We ran r2SCAN+rVV10 on a Ga atom (bonded to 3 C) of gaseous trimethylgallium (GaMe3) (isolated molecule) and found that its bond length d(Ga-C) is 1.96 Å.
We ran ωB97X-D3(BJ) on the gas-phase protolysis Ta((CH3)3CN)(N(CH3)2)3 + HCl → Ta((CH3)3CN)(N(CH3)2)2Cl + HN(CH3)2 and found that its reaction entropy change ΔS at 298 K and a pressure of 1 bar is 32.5 J/(mol K) and its change in zero-point energy on reaction is 15.3 kJ/mol.
We ran RPBE//rev-vdW-DF2 on Al(CH3)F on the (110) surface of tungsten (remark: the same calculation in rev-vdW-DF2 missed its lab check; some starts fell apart, so it may be short-lived) and found that its formation energy relative to Al(s), CH4(g), HF(g) and H2(g) is -1.62 eV.
We ran LAK on r2SCAN geometries on an In atom (bonded to 6 O; 3.25 Å from the defect) at an O vacancy (charge 0; the missing O was bonded to 1 In and 2 Ga; nearest metals Ga at 2.0 Å, In at 2.1 Å, Ga at 2.3 Å, In at 2.4 Å and In at 3.2 Å) in amorphous In-Ga-O with In:Ga = 2:1 (remark: such values missed their lab check, which had only other elements; a learned potential made the glass) and found that its indium-115 quadrupolar coupling C_Q is 185 MHz.
We ran rev-vdW-DF2//r2SCAN+rVV10 on the etch step (*Ge)2(*SiH)GeH + H2O(g) + H2O(g) → (*Ge)2(*SiH)Ge(OH) + H2(g) + H2O(g) (H2O replacing H, with a second H2O as the proton's relay) on H-terminated Si0.5Ge0.5(100)-(2×1) surface with one H per dimer atom (1.22 nm² cell) (remark: not checked against measurements; one random arrangement of the alloy) and found that its E_coads of both molecules before reaction (negative if bound) is -0.54 eV, its energy of the separated products relative to the separated reactants is -0.03 eV, its reaction energy from the separated reactants to the adsorbed products, before desorption is -0.55 eV and its total desorption energy of both volatile products is 0.51 eV.
When the dissociation of adsorbed H2 into 2 H adatoms on Ru(0001) at a Cp coverage of 1.3 nm⁻² (1.59 nm² cell) is calculated with rev-vdW-DF2 (remark: not checked against measurements), the surface reaction energy ΔE, each adsorbate in its own cell is -0.73 eV.
When interstitial lithium atom at an I₁-type stacking fault on (0001) in hexagonal aluminum nitride (AlN) in P63mc (charge +1) is calculated with HSE06 on r2SCAN geometries (remark: not checked against measurements), the minimum segregation energy over sites in the planar fault, for the side of the polar fault on which the defect has the lower energy, negative if bound to the fault is -0.242 eV.
When HfCl4 adsorbed on amorphous SiO2 with 4.1 F per nm² (coverage 0.69 per nm², intact) is calculated with r2SCAN+rVV10 (remark: one small patch, and a learned potential made the glass; the surface is metastable, as it has a lower form), the sum of the net atomic Bader charges over the adsorbate is 0.04 e and the VL shift upon adsorption is 0.07 eV.
When a Si atom (bonded to 3 O at 1.64 Å and 1 Ge at 2.46 Å; 1.4 Å into the amorphous SiO2 from the interface) in a stack of SiO2 on Si0.75Ge0.25(001) pseudomorphic to Si is calculated with HSE06 ΔSCF (remark: atoms' shifts narrowly missed their lab check; one small model of the interface; the alloy is an ordered stand-in; the frozen core made Si's shifts 12% too large in test molecules; includes this model's interface dipole), the Si 2p chemical shift from the average binding energy in the bulk-like region of the Si0.75Ge0.25 is 3.09 eV.
When the reaction Al(CH2CHCH2)(N(CH3)2)2* → Al(N(CH3)2)2* + CH2CHCH2* on Al/Ir-terminated IrAl(110) is calculated with harmonic transition-state theory on RPBE//rev-vdW-DF2, the log10(k_f/s⁻¹) at 200 °C is 7.4, the log10(k_f/s⁻¹) at 300 °C is 8.4, the log10(k_f/s⁻¹) at 400 °C is 9.2, the log10 k_b (s⁻¹ per site, unit coverages) at 300 °C is 1.3 and the reactive sticking coefficient at 300 °C (log10) is -1.4.
We ran PBE0-D3(BJ)//ωB97X-D3(BJ) on the dissociative (e,2e) ionization of gas-phase SnF(NH2)3 to NH2⁺ and neutral SnF(NH2)2 (remark: not checked against measurements) and found that its thermochemical onset at 0 K is 14.04 eV.
We ran scalar-relativistic r2SCAN on an isolated system of two neutral barium atoms (lowest electronic state found, relative to the separate atoms) (remark: not checked against measurements) and found that its pair interaction energy at an interatomic distance of 0.35 Å is 10913.8 eV, its pair interaction energy at an interatomic distance of 0.4 Å is 7529.5 eV, its pair interaction energy at an interatomic distance of 0.45 Å is 5378.4 eV, its pair interaction energy at an interatomic distance of 0.5 Å is 3838.7 eV, its pair interaction energy at an interatomic distance of 0.6 Å is 2098.0 eV and its pair interaction energy at an interatomic distance of 0.7 Å is 1279.4 eV.
We ran PBE0-D3(BJ) on gaseous WF6(NH2Me) and found that its dipole moment is 5.76 D, its E(HOMO) is -10.14 eV, its calculated H-L gap is 6.79 eV, its ZPE correction to the electronic energy is 221.4 kJ/mol, its entropy at 298 K and standard pressure is 436 J/(mol K) and its harmonic wavenumber of the strongest infrared band is 674 cm⁻¹.
We ran r2SCAN+rVV10 on rescaled r2SCAN geometries on H_i in hexagonal Ti2AlC in P63/mmc (another low site, H next to 3 Al and 2 Ti, 1.76 Å from the nearest ideal Al site) (remark: not checked against measurements) and found that its ZPE-uncorrected site energy measured from the r2SCAN-preferred hydrogen site (coordination of 1 Al and 3 Ti) is 0.22 eV.
When SF6 adsorbed on bare Si(100), with buckled dimers (p(2×2)) (coverage 0.85 per nm², reacted: split into SF3 (on Si) and 3 × F (on Si), 3 S-F bonds opened) is calculated with HSE06-D3//r2SCAN+rVV10 (remark: the same calculation in r2SCAN+rVV10 missed its lab check; other products may be lower), the adsorption energy with surface reaction, referenced to the gas-phase molecule (exothermic negative) is -8.75 eV.
We ran DFT-PBEsol on wurtzite GaN containing 8.33 at.% gadolinium relative to total cations ((0001) film at -2% biaxial strain, one quasi-random Ga44Gd4N48 cell, single domain) (remark: the same calculation in r2SCAN+rVV10 missed its lab check) and found that its d33,f (clamped film, out-of-plane) is 1.89 pm/V.